With r2SCAN+rVV10, we obtain for a full inhibitor layer of p-toluidine (bound by toluidine → C7H8N* + ½ H2) on bare TiN(100) (1.78 nm² cell, 5.6 molecules per nm²) (remark: this method missed its lab check on layers' densities and losses) an average energy change of the reaction per molecule of -1.15 eV.

With r2SCAN+rVV10, we obtain for the reaction [C6H6N]* + ZrCl4 → Cl* + [C6H6N]ZrCl3 at a full inhibitor layer of aniline (bound by aniline + OH* → C6H6N* + H2O; 4.2 per nm²) on amorphous HfO2 with 6.7 OH per nm² (1.19 nm² cell) (remark: not checked against measurements; one patch of a glass that a learned potential made) a ΔE‡ relative to the separated reactants of 0.63 eV, an activation barrier relative to the adsorbed state of 1.27 eV, a reaction energy with the products still adsorbed, referenced to the separated reactants of -0.91 eV and a ΔE$_{rxn}$ (separated reactants → separated products) of 0.04 eV.